{"compound": "NbSr2O4", "space_group": "I4/mmm, no. 139", "system": "neutral Ar interstitial, 35-atom cell, chemical potentials of the pure elements", "method": "r²SCAN+D3(BJ)", "defect formation enthalpy ΔH_f [eV]": 2.61}
{"compound": "Ba3GeO(100) surface", "space_group": "Pnma, no. 62", "system": "film 11.3 angstroms in thickness", "method": "hybrid DFT (HSE06)", "E_vac − E_CBM [eV]": 1.60}
{"compound": "geikielite (MgTiO3)", "space_group": "R-3", "system": "Ba substituting for Mg, 1 in 14", "method": "hybrid DFT (HSE06)", "cell length a [angstrom]": 5.092, "cell length c [angstrom]": 13.98, "average bond length at the dopant site (6 nearest neighbors) [angstrom]": 2.505, "volume change per atom [%]": 2.806}
{"compound": "SrTiPd6", "space_group": "P4/mmm", "system": "neutral Sr vacancy, 32-atom cell", "method": "DFT (r2SCAN)", "density of states within about 0.4 eV of the Fermi energy [states/eV per atom]": 0.663}
{"compound": "ZnAg2AsSe4", "space_group": "I-4, no. 82", "method": "DFT (r2SCAN)", "V/N [A^3/atom]": 25.6}
{"compound": "Mg4Ca3", "space_group": "P63/m, no. 176", "system": "neutral Ca self-interstitial, 28-atom supercell", "method": "MS0", "density of states within about 0.4 eV of the Fermi energy [states/eV per atom]": 0.690}
{"compound": "Zn3AuCa(110) surface", "space_group": "Cmcm, no. 63", "system": "film 15.3 angstroms in thickness", "method": "vdW-DF3-opt2", "remark": "doubtful: it includes the strain energy of another functional's geometry", "γ_surf [J m-2]": 0.88}
{"compound": "MgSc2In", "space_group": "P4/mmm", "method": "MS-B86bl", "density of states within about 0.4 eV of the Fermi energy [states/eV per atom]": 0.818}